According to r²SCAN, interstitial O next to interstitial O in beta-Si3N4 (P63/m) (net spin 0 μB at charge 0 and 1 μB at charge -1, in a metastable form at charge 0) (remark: from an extrapolated curve; such barriers missed their lab check, and real ones can be far lower) has a Marcus barrier height for electron trapping at the defect with charge 0 of 2.05 eV, a classical h⁺ capture barrier (CCD curve crossing, q_initial = -1) of 0.00 eV and a nonradiative hole capture barrier in the Marcus approximation, charge state -1 before capture of 0.00 eV. According to r²SCAN, a Sb-on-Ga substitution (Sb_Ga) in zinc-blende gallium monophosphide (spin magnetic moments of 1 and 0 μB in charge states +1 and 0, respectively) (remark: other motions may carry the capture; such barriers missed their lab check, and real ones can be far lower) has a Marcus barrier height for electron trapping at the defect with charge +1 of 0.29 eV.